Calculated properties

Compound & Space group & System & Functional & Remark & Mean density of states in a window of roughly ±0.4 eV centred on E$_F$ [states/eV per atom] \\
\hline
HfIr$_2$Zn & Fm$\bar{3}$m, No. 225 & point defect $\mathrm{Vac_{Hf}}^{×}$, calculated in a cell of 32 atoms & DFT-PBEsol & doubtful & 0.322 \\
Sr$_2$In$_3$ & C2/m, No. 12 & point defect $\mathrm{Pb_{In}}$ (site 1 of 3), 1 out of 18 & DFT (r2SCAN) & - & 0.643 \\
Ag$_3$Cu$_5$ & Cmmm, No. 65 & - & DFT-PBEsol & - & 0.281 \\
Sn$_3$Ge$_7$Si$_2$ & Cm, No. 8 & - & AM05 & - & 0.060 \\
Ti$_4$Si$_2$CN & P$\bar{3}$m1, No. 164 & point defect $\mathrm{Vac_{N}}^{×}$, calculated in a cell of 32 atoms & DFT (r2SCAN) & - & 0.457 \\
Ca2Ni3CuGa4 & P-4m2 & neutral Ni-on-Ga antisite (site 3 of 3), 30-atom cell & r2SCAN+rVV10 & - & 0.522 \\
Ca$_2$Pt$_3$PdAl$_4$ & P$\bar{4}$m2, No. 115 & point defect $\mathrm{Vac_{Pt}}^{×}$ (4-fold site), calculated in a cell of 40 atoms & DFT (r2SCAN) & - & 0.437 \\
anti-CdI2-type Ta$_2$C & - & point defect $\mathrm{Rh_{Ta}}$, 1 out of 18 & DFT (LDA) & - & 0.350 \\